crystal, system, method, remark, result
180° ferroelectric domain wall lying in the (31-40) plane of wurtzite ZnO, "IDB* model, kink interval 3½ cells, step mechanism: kink motion, biaxial strain (in the plane perpendicular to the polarization axis): +3%", DFT-r2SCAN, not checked against measurements, "γDW 147.1 mJ/m²; energy barrier for domain-wall motion by one step, per unit area 39.9 mJ/m²; domain-to-domain polarization change, ΔP 144.0 μC/cm²"
180° ferroelectric domain wall lying in the (10-10) plane of wurtzite Al0.750Ga0.250N, "zigzag-type IDB*, one random solid-solution snapshot, N = 216 sites", HSE06 on r2SCAN+rVV10 geometries, not checked against measurements, "γDW 270 mJ/m²; mean DW migration barrier, planar wall, per step 560 mJ/m²"
180° ferroelectric domain wall lying in the (21-30) plane of wurtzite Ga0.815Sc0.185N, "IDB* structure, kink-kink separation 2.5 cells, kink-mediated wall motion using the existing kinks, one random occupation of 216 sites", HSE06 on r2SCAN+rVV10 geometries, not checked against measurements, γDW 268 mJ/m²
180° ferroelectric domain wall lying in the (10-10) plane of wurtzite Zn0.917Be0.083O, "zigzag-type IDB*, one random solid-solution snapshot, N = 216 sites", r2SCAN on r2SCAN+rVV10 geometries, not checked against measurements, "γDW 171 mJ/m²; mean DW migration barrier, planar wall, per step 246 mJ/m²"
180° ferroelectric domain wall lying in the (11-20) plane of wurtzite InN, "armchair 180° wall, a-lattice strained biaxially by -4%, ⊥ Ps", r2SCAN+rVV10, not checked against measurements; one structure has almost no gap, "γDW 330.9 mJ/m²; energy barrier for domain-wall motion by one step, per unit area 323.6 mJ/m²"
180° domain wall on the (010) plane of Pca2_1 ZrO2, "locally Pbca wall with reversed tetragonal pattern and polar layers in register, biaxial strain +2% across the polar axis", LDA on r2SCAN+rVV10 geometries, not checked against measurements, "γDW 0.7 mJ/m²; barrier for the whole wall to move one step, with oxygen staying in its cation tetrahedron 558.1 mJ/m²"
the 180° domain wall on (10-10) in wurtzite Al0.750Lu0.250N, "the zigzag inversion boundary IDB*, one random arrangement of 216 sites", HSE06 on r2SCAN+rVV10 geometries, not checked against measurements, "γDW 135 mJ/m²; mean DW migration barrier, planar wall, per step 409 mJ/m²"
180° ferroelectric domain wall lying in the (21-30) plane of wurtzite LiI, "IDB* model, kink interval 2½ cells, step mechanism: kink motion, biaxial strain (in the plane perpendicular to the polarization axis): +3%", r2SCAN+rVV10, not checked against measurements, "γDW 22.4 mJ/m²; energy barrier for domain-wall motion by one step, per unit area 14.6 mJ/m²; electric field that suppresses the barrier to collective motion of the entire domain wall at 0 K 11 MV/cm; domain-to-domain polarization change, ΔP 39.7 μC/cm²"
180° domain wall on the (010) plane of Pca2_1 HfO2, "with the tetragonal pattern reversed and the polar layers in register, which is locally Pbca, strained across the polar axis by -3% along a and 0% along b", HSE06 on r2SCAN+rVV10 geometries, not checked against measurements, "γDW -45.3 mJ/m²; barrier for the whole wall to move one step, with oxygen staying in its cation tetrahedron 423.7 mJ/m²"
the 180° domain wall on (010) in polar orthorhombic (Pca21) Hf0.5Zr0.5O2, "with the tetragonal pattern kept and the polar layers in register, cations ordered in planes that alternate along b", DFT-r2SCAN, not checked against measurements, "γDW 337.9 mJ/m²; barrier for the whole wall to move one step, with oxygen staying in its cation tetrahedron 51.7 mJ/m²; cross-wall polarization change (O staying in its cation tetrahedron) 104.1 μC/cm²"
180° ferroelectric domain wall lying in the (10-10) plane of wurtzite MgS, "zigzag 180° wall with IDB* atomic structure, +3% biaxial strain ⊥ Ps", DFT-PBEsol, not checked against measurements, "γDW 59.3 mJ/m²; energy barrier for domain-wall motion by one step, per unit area 100.1 mJ/m²; domain-to-domain polarization change, ΔP 91.9 μC/cm²"
180° domain wall on the (110) plane in tetragonal PbTiO3, -, DFT-r2SCAN, not checked against measurements, "γDW 262.4 mJ/m²; energy barrier for domain-wall motion by one step, per unit area 350.3 mJ/m²; domain-to-domain polarization change, ΔP 233.1 μC/cm²"
the 180° domain wall on (10-10) in wurtzite Zn0.750Ca0.250O, "the zigzag inversion boundary IDB*, one random arrangement of 216 sites", HSE06 on r2SCAN+rVV10 geometries, not checked against measurements, "γDW 86 mJ/m²; mean DW migration barrier, planar wall, per step 158 mJ/m²"
180° domain wall on the (010) plane of Pca2_1 Hf0.125Zr0.875O2, "continuous tetragonal order, polar layers lined up across the wall, single disorder realization, 216 sites", LDA on r2SCAN+rVV10 geometries, not checked against measurements; a lower form on the path isn't counted, "γDW 362 mJ/m²; mean barrier for the wall to move one step, held flat (with oxygen staying in its cation tetrahedron) 12 mJ/m²"
180° ferroelectric domain wall lying in the (10-10) plane of wurtzite AlN, "zigzag 180° wall with IDB* atomic structure, -2% biaxial strain ⊥ Ps", HSE06 on r2SCAN+rVV10 geometries, not checked against measurements, "γDW 271.1 mJ/m²; energy barrier for domain-wall motion by one step, per unit area 654.2 mJ/m²"
180° ferroelectric domain wall lying in the (31-40) plane of wurtzite ZnSe, "kinked IDB*, kink spacing 3½ cells, migrating by kink motion", LDA on r2SCAN+rVV10 geometries, not checked against measurements, "γDW 173.1 mJ/m²; energy barrier for domain-wall motion by one step, per unit area 66.4 mJ/m²"
180° domain wall on the (010) plane of Pca2_1 Zr0.875Ti0.125O2, "continuous tetragonal order, polar layers lined up across the wall, single disorder realization, 216 sites", LDA on r2SCAN+rVV10 geometries, not checked against measurements; the walls aren't all flat, γDW 254 mJ/m²
the 180° domain wall on (11-20) in R3c LiNb0.136Ta0.864O3, "the Y wall, one random arrangement of 220 sites", r2SCAN+rVV10, not checked against measurements, "γDW 91 mJ/m²; mean DW migration barrier, planar wall, per step 28 mJ/m²"
the 180° domain wall on (11-20) in wurtzite GaN, "the armchair inversion boundary, at +1% biaxial strain across the polar axis", r2SCAN+rVV10, not checked against measurements, "γDW 374.3 mJ/m²; energy barrier for domain-wall motion by one step, per unit area 294.5 mJ/m²; electric field that suppresses the barrier to collective motion of the entire domain wall at 0 K 25 MV/cm; domain-to-domain polarization change, ΔP 260.7 μC/cm²"
180° domain wall on the (010) plane of Pca2_1 Hf0.982Si0.018O2, "tetragonal distortion pattern reversed across the wall, polar layers aligned, Pbca-like at the wall, single random configuration of 168 sites", HSE06 on r2SCAN+rVV10 geometries, not checked against measurements, "γDW -8 mJ/m²; mean barrier for the wall to move one step, held flat (with oxygen staying in its cation tetrahedron) 481 mJ/m²"
180° ferroelectric domain wall lying in the (10-10) plane of wurtzite Ga0.685Sc0.315N, "zigzag-type IDB*, one random solid-solution snapshot, N = 216 sites", r2SCAN on r2SCAN+rVV10 geometries, not checked against measurements, "γDW 206 mJ/m²; mean DW migration barrier, planar wall, per step 344 mJ/m²"
180° ferroelectric domain wall lying in the (10-10) plane of wurtzite Al0.926Sc0.037Y0.037N, "zigzag-type IDB*, one random solid-solution snapshot, N = 216 sites", LDA on r2SCAN+rVV10 geometries, not checked against measurements, "γDW 225 mJ/m²; mean DW migration barrier, planar wall, per step 503 mJ/m²"
180° ferroelectric domain wall lying in the (21-30) plane of wurtzite MgSe, "kinked IDB*, kink spacing 2½ cells, migrating by kink motion", DFT-PBEsol, not checked against measurements, "γDW 83.7 mJ/m²; energy barrier for domain-wall motion by one step, per unit area 57.1 mJ/m²; domain-to-domain polarization change, ΔP 99.9 μC/cm²"
the 180° domain wall on (11-20) in wurtzite Al0.833Mg0.083Zr0.083N, "the armchair inversion boundary, one random arrangement of 240 sites", PBEsol on r2SCAN+rVV10 geometries, not checked against measurements, "γDW 251 mJ/m²; mean DW migration barrier, planar wall, per step 210 mJ/m²"